Crystal  Symmetry  Case  Method  Remark  Surface energy per unit area [J m⁻²]  measured
β-RuP4  P-1  (001) surface, 4.7 Å film  PBEsol  -  1.62  -
TiNiSi2  Pmn21  (100) surface, 3.8 Å film  PET-OMat-S (machine-learned potential)  -  1.43  -
orthorhombic ZrRuP  Pnma  (001) slab, 10.9 Å thick  SevenNet-0 (machine-learned potential)  -  1.62  -
Sr2ZrTiO6  I4/m  (100) surface, 11.2 Å film  LDA  doubtful: it includes the strain energy of another functional's geometry  1.26  -
trigonal TiCuAl  P3m1  (11-20) slab, 6.9 Å thick  r2SCAN  doubtful: it includes the strain energy of another functional's geometry  1.51  -
monoclinic Pb2Bi2Te5  Cm  (010) slab, 12.7 Å thick  PBE  doubtful: it includes the strain energy of another functional's geometry  0.11  -
rhombohedral SiC  R-3m  (11-20) slab, 7.7 Å thick  r2SCAN  -  2.76  SiC (phase not stated): mean surface energy 2.8 J/m² (ceramic)
tetragonal LaCoSi  P4/nmm  (100) slab, 6.0 Å thick  optB86b-vdW  doubtful: it includes the strain energy of another functional's geometry  1.42  -
orthorhombic IrPtGe2  Pmn2_1  (100) slab, 7.3 Å thick  MACE-MPA-0 (machine-learned potential)  -  1.28  -
rhombohedral Si2CGe  R3m  (11-20) slab, 10.1 Å thick  MACE-MPA-0 (machine-learned potential)  -  0.62  -
trigonal RbFeMo2O8  P-3m1  (10-10) slab, 14.6 Å thick  LDA  -  1.82  -
trigonal SrGa2H2  P-3m1  (11-20) slab, 8.9 Å thick  PBE+rVV10L  doubtful: it includes the strain energy of another functional's geometry  1.08  -
1T'-TaTe2  -  (010) slab, 3.6 Å thick  PET-OMat-S (machine-learned potential)  -  0.37  -
In2Bi  P-6m2  (11-20) surface, 8.1 Å film  PET-MAD-S 1.6 (machine-learned potential)  -  0.27  -
alpha-quartz SiO2  -  (0001) slab, 7.4 Å thick  r2SCAN  doubtful: it includes the strain energy of another functional's geometry  2.51  SiO2 (quartz, P3121): mean surface energy 0.78 J/m² (powder)
orthorhombic SnGeO4  Cmmm  (100) slab, 9.7 Å thick  SevenNet-l3i5 (machine-learned potential)  -  1.00  -
monoclinic KSbSe2  P2/c  (001) slab, 6.3 Å thick  rev-vdW-DF2  doubtful: it includes the strain energy of another functional's geometry  0.21  -
ZrSiO4  F-43m  (110) surface, 8.8 Å film  PBE  doubtful: it includes the strain energy of another functional's geometry  1.41  -
rhombohedral YAlN2  R3m  (11-20) slab, 6.8 Å thick  SevenNet-0 (machine-learned potential)  -  0.63  -
Nb2As3P  C2/m  (100) surface, 4.6 Å film  PBE  -  0.86  -
trigonal Rh3Si2  P-3m1  (0001) slab, 15.1 Å thick  revPBE  doubtful: it includes the strain energy of another functional's geometry  1.63  -
trigonal CoNiAsSb  P3m1  (11-20) slab, 7.4 Å thick  LDA  doubtful: it includes the strain energy of another functional's geometry  1.32  -
tetragonal LaMn2Si2  I4/mmm  (101) slab, 3.8 Å thick  PET-OMat-S (machine-learned potential)  -  1.70  -
MoPt2-type VPt2  -  (001) slab, 8.4 Å thick  PBE  -  2.18  -
orthorhombic YTlGe  Cmcm  (010) slab, 15.5 Å thick  PBE  -  0.86  -
monoclinic TeSe  C2  (100) slab, 11.1 Å thick  PBEsol  -  0.47  -
orthorhombic HfPtGe2  Pmn2_1  (010) slab, 11.5 Å thick  LDA  doubtful: it includes the strain energy of another functional's geometry  1.65  -
MoP  P-6m2  (11-20) surface, 8.0 Å film  PBEsol  -  2.74  -
wurtzite GaSb  P63mc  (11-20) surface, 8.6 Å film  PET-OMat-S+D3(BJ) (machine-learned potential)  -  0.62  -
B3 AlP  -  (110) slab, 9.7 Å thick  LDA  doubtful: it includes the strain energy of another functional's geometry  1.12  -
orthorhombic AuCuSn8  C222  (010) slab, 17.4 Å thick  r2SCAN  doubtful: it includes the strain energy of another functional's geometry  0.41  -
orthorhombic TiTaSi4  Amm2  (010) slab, 5.3 Å thick  PW91  doubtful: it includes the strain energy of another functional's geometry  1.84  -